At the r2SCAN on HSE06 geometries level, the Zn_Si–Sn_Si pair in silicon (Si) (charge -1, spin 1/2, about C3v symmetry, nucleus: Si with 4 Si at 2.35 to 2.36 Å, 7.67 Å from the atom with the most spin, mean of 3 alike) (remark: the isotropic part lacks core polarization) shows a ²⁹Si Fermi contact term of -10.6 MHz and a silicon-29 dipolar hyperfine coupling constant (A∥ − A_iso)/2 of -1.83 MHz.